rev-vdW-DF2 gives Ru(dmbd)(CO)3 adsorbed on Ru(0001) precovered with 7.5 O per nm² (1.59 nm² cell, dmbd: 2,3-dimethylbutadiene) (remark: an adsorbed state may be short-lived) a total net Bader charge summed over the adsorbate atoms of -0.61 e, a work function shift upon adsorption of -0.62 eV and a highest unscaled harmonic adsorbate frequency ω_max of 3139 cm^-1.